DFT results

Within DFT-r2SCAN, CaSc2TiO6 (space group R3) is found to have a ΔEf of -3.6 eV/atom.

BaRh2In (space group P63/mmc) was studied in DFT-r2SCAN, where its ΔEf equals -0.4 eV/atom.

Within DFT-r2SCAN, Sr2Cr2OSe2F2 (space group I4/mmm) is found to have a ΔEf of -2.5 eV/atom.

K3Y2CrSe6 (space group C2/m) was studied in r2SCAN+rVV10, where its ΔEf equals -1.7 eV/atom.

Y2NiCuC (space group P4/mmm) was studied in DFT-r2SCAN, where its ΔEf equals -0.3 eV/atom.

Within DFT-r2SCAN, CdAlRhS4 (space group P4122) is found to have a ΔEf of -0.9 eV/atom.

YMnAl2 (space group Cmcm) was studied in DFT-r2SCAN, where its ΔEf equals -0.4 eV/atom.

Mg16AuZn12 (space group Cm) was studied in DFT-r2SCAN, where its ΔEf equals -0.1 eV/atom.

Within r2SCAN+rVV10, CsS2 (space group I-42d) is found to have a ΔEf of -0.8 eV/atom.

Y2Cu2In (space group Cmmm) was studied in DFT-r2SCAN, where its ΔEf equals -0.4 eV/atom.

Within DFT-r2SCAN, Sc4TiCu5 (space group P4/mmm) is found to have a ΔEf of -0.2 eV/atom.

Na4BiIn3S8 (space group R-3m) was studied in DFT-r2SCAN, where its ΔEf equals -1.0 eV/atom.